Simulation summary

- MnTiF6 [Fm-3m, no. 225], +1% uniaxial strain parallel to [111]: MACE-MPA-0 (machine-learned potential) energy relative to the unstrained structure 0.191 meV atom⁻¹, applied uniaxial stress (σ > 0 for tension) 0.376 GPa